With HSE06 on r2SCAN geometries, we obtain for a Ga atom (bonded to 4 O; to 5 O without the defect; 3.81 Å from the defect) at an O vacancy holding one H (charge +1; as H on metal; the missing O was bonded to 3 Ga; nearest metals Ga at 2.0 Å, Ga at 2.1 Å, Ga at 2.2 Å, In at 3.5 Å and In at 3.7 Å) in amorphous oxide of In and Ga in the atomic ratio 1:5 (remark: such values missed their lab check; a learned potential made the glass) a ⁷¹Ga QCC (C_Q) of 29.2 MHz.

With HSE06, we obtain for a P–Ti defect pair (PSi–TiHf) in HfSiO4 (I41/amd, #141) (charge -3, spin 1, about C1 symmetry, nucleus: Ti with 7 O at 2.10 to 2.44 Å, part of the defect and with the most spin) a Voronoi spin population of the atom of 1.723 electrons, a l = 0 projected spin population in the atom's PAW sphere of 0.009 electrons, a PAW-sphere p spin population of the atom of 0.009 electrons and an integrated d spin density inside the atomic PAW sphere of 1.643 electrons.

Calculations on Sn incorporated on the Ru sublattice (SnRu) in Ru2Al3 (I4/mmm, #139) (rich limits set by the pure elements or spontaneous vacancies, ignoring other compounds) with RPBE on r2SCAN geometries (remark: not checked against measurements) yield a solution energy of Sn under Ru-rich conditions, relative to bulk Sn of 2.71 eV and a solution energy of Sn under Al-rich conditions, relative to bulk Sn of 1.03 eV.

Calculations on an O atom (bonded to 2 In and 1 Ga at 1.83 to 2.10 Å) in amorphous 5:1:6 indium-gallium-zinc oxide (defect-free, quenched sample 5) with r2SCAN with semicore states (remark: such values missed their lab check; a learned potential made the glass) yield a ¹⁷O quadrupolar coupling constant C_Q of 4.53 MHz.

Calculations on a Sc–vacancy defect pair (ScAl–VAl) in AlN (charge -1, spin 1, about Cs symmetry, nucleus: Sc with 5 N at 1.96 to 2.73 Å, part of the defect, 4.32 Å from the atom with the most spin) with DD-PBE0 on HSE06 geometries (remark: not checked against measurements) yield a CQ(⁴⁵Sc) of -29.0 MHz.

With r2SCAN ΔSCF, we obtain for the O atom (of those within 4 Å) whose 1s level changes most at interstitial H (charge -1) in amorphous oxide of In and Zn in the atomic ratio 1:2 (remark: not checked against measurements; a learned potential made the glass; some sites may ionize in a larger cell; some sites aren't minima in HSE06; some sites include a lasting rearrangement of the glass; most sites probably have a lower form) an O 1s binding energy shift scatter (1σ, 28 sites) of 0.37 eV.

Calculations on a Ca–Cl defect pair (CaZr–ClO) in monoclinic ZrO2 (P21/c, #14) (charge 0, spin 1/2, on the O site with 3 Zr at a mean 2.09 Å, about C1 symmetry, nucleus: Zr with 7 O at 2.05 to 2.25 Å, 4.5 Å from the atom with the most spin) with DD-PBE0 on HSE06 geometries (remark: this charge is never the stable one; the isotropic part is numerically unsure by about 3 MHz; the isotropic part lacks core polarization) yield an isotropic component of the ⁹¹Zr hyperfine tensor of -6.20 MHz.

Calculations on a single Ni adatom on 3% biaxially tensile-strained Pt(111) with transition-state theory on RPBE with PBEsol's prefactor (remark: not checked against measurements) yield a surface-diffusion hop rate per path, lowest-barrier direction, 25 °C of 2.7e+08 s⁻¹, a surface-diffusion hop rate per path, lowest-barrier direction, 100 °C of 1.9e+09 s⁻¹, a surface-diffusion hop rate per path, lowest-barrier direction, 250 °C of 1.7e+10 s⁻¹ and a surface-diffusion hop rate per path, lowest-barrier direction, 400 °C of 5.7e+10 s⁻¹.

With HSE06-D3(BJ)//r2SCAN+rVV10 with a ωB97M-V cluster correction, we obtain for the reaction PCl3(g) → PCl2* + Cl* (dissociative adsorption) at the two atoms of one dimer (bare Si and bare Si) on otherwise hydrogen-covered, 2×1-reconstructed (001) surface of silicon (2.36 nm² cell) (remark: not checked against measurements) a binding energy of the reactant to the surface (negative if bound) of -0.97 eV and an E_rxn of the product vs. separated reactants of -3.34 eV.

With r2SCAN+rVV10, we obtain for the initially clean SrO-terminated tetragonal SrTiO3(001) slab with 2.5 HF per square nanometre adsorbed (1.21 nm² cell) a ΔV_vac relative to the unmodified surface, referenced to the bulk-like potential in the slab interior of 1.62 eV.

Calculations on the surface reaction SiCl2CH3_ads → CH3_ads + SiCl2_ads at the Si/Ti-terminated (0001) surface of Ti5Si3 with rev-vdW-DF2 (remark: the program warned about an electronic state) yield a breaking C-Si bond distance at the TS of 2.86 angstrom, a magnitude of the TS imaginary frequency with the slab atoms held fixed of 185 cm⁻¹, a net charge on the adsorbate at the saddle point (Bader partitioning) of -1.27 e and a ΔZPE‡ (forward) of -0.07 eV.

With r2SCAN molecular dynamics, we obtain for the recoil ejection of S from the surface of pristine Cu(110) after an uptake of 16.7 S atoms nm⁻² (kick along the outward normal to the S atom, which has 4 S-Cu bonds to the surface and is outermost, 0.72 nm² cell at 0 K, one trajectory after a recoil of 5.734 eV) a PE gain (t = 9.11 fs) of 0.66 eV, a PE gain (t = 19.53 fs) of 2.08 eV, a PE gain (t = 32.38 fs) of 3.35 eV, a PE gain (t = 45.71 fs) of 4.03 eV, a PE gain (t = 66.15 fs) of 4.63 eV and a PE gain (t = 91.38 fs) of 4.94 eV.

Calculations on an O atom (of a hydroxyl; neighbours In at 2.11 Å (which has 5 O), In at 2.28 Å (5 O), In at 2.36 Å (5 O); H at 1.009 Å; 1.01 Å from the defect) at an O vacancy holding two H (charge +2; as one H on metal and a hydroxyl; the missing O was bonded to 3 In; nearest metals In at 1.9 Å, In at 2.3 Å, In at 2.7 Å, Zn at 3.3 Å and Zn at 3.4 Å) in amorphous oxide of In and Zn in the atomic ratio 1:1 with r²SCAN (remark: such values missed their lab check; a learned potential made the glass; includes a lasting rearrangement of the glass; the sign means little, as η is near 1) yield a ¹⁷O quadrupolar coupling constant C_Q of 4.07 MHz and an asymmetry parameter η of the electric field gradient tensor of 0.85.

With rev-vdW-DF2//r2SCAN+rVV10, we obtain for the etch step (*Ge)2(*SiH)Ge• + Cl2(g) → (*Ge)2(*SiH)GeCl + Cl(g) (the dangling bond taking Cl from Cl2) on Si0.5Ge0.5(100)-2×1 with one H saturating the dangling bond of each dimer atom (1.22 nm² cell) (remark: not checked against measurements; one random arrangement of the alloy; other bonds change too; without the halogen atom's spin-orbit coupling) an energy of reaction for infinitely separated reactants and products of -0.96 eV and a reaction energy from separated reactants to adsorbed products of -2.75 eV.

Calculations on Hf0.5Zr0.5O2 in the antipolar orthorhombic Pbca structure with a non-compensated O vacancy content of 1.56% (per O site) (clamped to the polar phase's (111) plane at 0% biaxial strain, in its own lowest orientation, one quasi-random Hf16Zr16O63 cell) with HSE06 on r2SCAN+rVV10 geometries (remark: not checked against measurements) yield a calculated Eg (counting any defect levels) of 2.4 eV.

Calculations on interstitial Mo (Mo_i) diffusion in α-quartz GeO2 (P3121, #152) (path: the lowest for long-range travel along one line, charge +2) with GGA-PBEsol (remark: a rival form or path lies close; the supercell may bias an open shell's anisotropy; not checked against measurements) yield a biaxial strain sensitivity of the activation energy for migration, (001) plane, tension positive of 28 meV/%, a minimum strain derivative of the migration barrier over orientations, uniaxial stress along [100] (tensile strain positive) of -1 meV/% and an upper limit over orientations of the slope of hopping barrier versus tensile strain, uniaxial loading along [100] of 15 meV/%.

With HSE06, we obtain for a Si vacancy with added 4 H near the interface of SiO2 on 4H-SiC(11-20) (2.3 Å into the 4H-SiC from interface 1) (remark: one site in one model; the defect moves or rebonds away from this site; a broken-symmetry spin state; not checked against measurements) an EB (positive = exothermic binding) from 4 atomic H, same charge 0 on both sides of the reaction of 14.74 eV.

With r²SCAN, we obtain for P on C's site next to vanadium (V, which isn't a vacancy) on Si's site in 4H-SiC (P63mc) (4H polytype, charge +2, on the C site with 4 Si at 1.89 Å and the Si site with 4 C at 1.88 to 1.89 Å, atom: V with 4 C at 1.90 to 2.31 Å, 1 P at 2.34 Å and 3 Si at 2.62 to 2.63 Å, part of the defect) a ground-state q_Bader(V) of 1.55 e.

With LC-ωPBE-D3(BJ)/SMD//B3LYP-D4, we obtain for aqueous-phase scission of the silicon–oxygen bond in Si(OSiH3)(OH)2-OSiH3 (a molecular model for SiO2) by the F⁻ ion (2 further explicit waters, etchant at 1 mol/L, associative path) (remark: this method missed its lab check) a free energy of the pre-reaction complex with respect to the isolated reactants at 25 °C of 9.7 kJ mol⁻¹, a G(TS1) − G(separated reactants) for Si–F formation at 25 °C of 27.0 kJ mol⁻¹, a Gibbs energy of the addition intermediate at 25 °C measured from the isolated reactants of 19.7 kJ mol⁻¹, a ΔG(isolated reactants → transition state 2) for cleavage of the Si–O bond at 25 °C of 61.5 kJ mol⁻¹ and a ΔG of the product complex vs. separated reactants (25 °C) of 28.6 kJ mol⁻¹.

Calculations on Gd incorporated on the Sb sublattice (GdSb) in orthorhombic Sb2Se3 (on the 4c site with 6 Se neighbours at a mean 2.95 Å) with DD-RSH-CAM yield a nearest-neighbour Gd–Se distance, charge state +2 of 2.90 angstrom, a displacement of Gd from the lattice site in charge state +2 of 0.72 angstrom, a nearest-neighbour Gd–Se distance, charge state 0 of 2.91 angstrom, a displacement of Gd from the lattice site in charge state 0 of 0.44 angstrom, a nearest-neighbour Gd–Se distance, charge state -2 of 2.87 angstrom and a displacement of Gd from the lattice site in charge state -2 of 0.49 angstrom.

Calculations on the Ta interstitial (Ta_i) in theta-Al2O3 (C2/m, #12) (in the lowest form on its migration path) with r²SCAN (remark: a rival form or path lies close; not checked against measurements) yield an Ω_rel for q = +2 with EF at the valence-band maximum of 23.0 Å^3 and a charge-state +2 relaxation volume, Fermi level pinned to the conduction band edge of 37.4 Å^3.

With HSE06, we obtain for interstitial H in amorphous In-Ga-Mg oxide (In:Ga:Mg = 1:1:1) (mean over 4 sites with 1 In + 2 Mg around the hydroxyl's O) (remark: a learned potential made the glass; not checked against measurements) a lowest single-hop barrier, charge +1, proton hopping to another O of 1.04 eV.

With PBEsol ΔSCF on r2SCAN+rVV10 geometries, we obtain for a Cl atom (in AlCl2; bonded to Al, and to 3 Co of the surface) of the adsorbed product of the step AlCl3 → AlCl2* + Cl* on bare Co(0001) (coverage 1.19 per nm²) (remark: not checked against measurements; the product may have lower forms) a ΔBE(Cl 2p3/2) vs. Cl bonded to Al in AlCl3(g) (adsorbate-free surface work function Φ added) of -2.32 eV.

Calculations on a C atom (in CHO2; bonded to H and 2 O) of reacted HCOOH (split into CHO2 (on Y) and H (on O)) on (111)-oriented bixbyite Y2O3 with a bare surface (coverage 0.52 per nm²) with r2SCAN ΔSCF on r2SCAN+rVV10 geometries (remark: not checked against measurements; other products may be lower; less sure, as electrons probably drifted into a level that the hole pulls down) yield a C 1s CLS (ref. C bonded to H and 2 O in HCOOH gas) of -2.16 eV and a final-state (screening) contribution to the C 1s binding-energy shift relative to C bonded to H and 2 O in gaseous HCOOH of -2.10 eV.

With ωB97X-D3(BJ), we obtain for the reactant complex of the gas-phase protolysis VOCl3 + (CH3)2NNH2 → VO(CH3N(CH3)NH)Cl2 + HCl (singlet) a H-Cl internuclear distance for the bond formed in going from reactants to products of 2.39 angstrom and a Mayer bond order of the H–Cl bond formed in the reaction of 0.05.

Calculations on a single Co adatom on Ru(0001) with Ir in a quarter of its top layer with GGA-PBEsol (remark: not checked against measurements; the added element's arrangement is assumed) yield a hopping barrier along the easiest diffusion direction of 0.309 eV.

Calculations on the reaction AlH(Me-amd)* → Al(Me-amd)* + H* on Al/Cu-terminated η2-CuAl(001) (axes b < c < a) (Me-amd: N,N'-dimethylacetamidinate) with harmonic transition-state theory on optB88-vdW//rev-vdW-DF2 (remark: the same calculation in rev-vdW-DF2 missed its lab check on barriers; the barrier may be too low, as DFT didn't follow the whole path) yield a log10(k1/s⁻¹), forward step, T = 200 °C of -0.9, a log10(k1/s⁻¹), forward step, T = 300 °C of 1.9, a log10(k1/s⁻¹), forward step, T = 400 °C of 3.9 and a base-10 logarithm of the per-site reverse rate constant in s⁻¹ at 300 °C and unit coverages of 7.5.

With LAK on r2SCAN geometries, we obtain for an O atom (bonded to 4 Zn at 1.94 to 1.99 Å) in amorphous oxide of Ga and Zn in the atomic ratio 1:2 (defect-free, quenched sample 7) (remark: such values missed their lab check; a learned potential made the glass) a ¹⁷O quadrupolar coupling constant C_Q of 1.09 MHz.

Calculations on an O atom (bonded to 3 In and 1 Ga; 3.56 Å from the defect) at an O vacancy (charge 0; the missing O was bonded to 1 In, 1 Ga and 1 Zn; nearest metals Zn at 2.1 Å, In at 2.3 Å, Ga at 2.5 Å, Ga at 2.6 Å and Zn at 3.2 Å) in amorphous In-Ga-Zn oxide (In:Ga:Zn = 3:2:1) with r²SCAN (remark: such values missed their lab check; a learned potential made the glass) yield a ¹⁷O quadrupolar coupling constant C_Q of -2.70 MHz and an asymmetry parameter η of the electric field gradient tensor of 0.46.

Calculations on a vacuum-separated ZrO2 (101) slab containing 6 cation planes and constructed from the tetragonal structure (space group P42/nmc) (indexed on a 3.6 × 3.6 × 5.2 Å cell, with 2 H2O taken up on each face, doped with 2 Gd for Zr and 1 O vacancy per 45 Å² cell, dopants in the second cation layer) with PBEsol on r2SCAN+rVV10 geometries (remark: the same calculation in r2SCAN+rVV10 missed its lab check; includes a lasting rearrangement of the host) yield a segregation energy relative to the film center (negative if favorable) of -0.292 eV per Gd.

With GGA-PBEsol, we obtain for SiO2 (P41212) (α-cristobalite structure, in shear on (001) along [010], other stresses relaxed) (remark: not checked against measurements; the functionals may not fail in the same way; the crystal gives way abruptly) an engineering shear strain γm corresponding to the stress maximum of 4.4 %.

Calculations on a N–Ta defect pair (NO–TaHf) in monoclinic HfO2 (P21/c, #14) (charge -1, spin 1/2, on the O site with 4 Hf at a mean 2.20 Å, about C1 symmetry, nucleus: Ta with 6 O at 2.05 to 2.24 Å and 1 N at 2.12 Å, part of the defect and with the most spin) with r2SCAN on HSE06 geometries yield a Voronoi spin population of the atom of 0.603 electrons.